First-principles data

When a free-standing 0.78 nm diameter [001] nanowire of TiSi2 (Cmcm) (12 atoms per repeat, as Ti4Si8) is calculated with DFT-r2SCAN (remark: magnetic here, unlike the bulk, perhaps spuriously), the average change in bond distances from the unrelaxed bulk cut to the optimized geometry is -1.1 % and the maximum wire width measured from nucleus to nucleus is 7.2 Å.